Simulation summary

Q: What does r²SCAN+rVV10 give for the reaction Si-H* + Ta(NMe2)5 → Si-Ta(NMe2)4* + HNMe2 (ligand exchange on a hydrogen-ended surface) on Si(111) with all top-layer Si atoms singly H-terminated (simulation box cross-sectional area: 1.15 nm2)?
A: The final-state Ta–Si bond length (new bond) is 3.15 Å.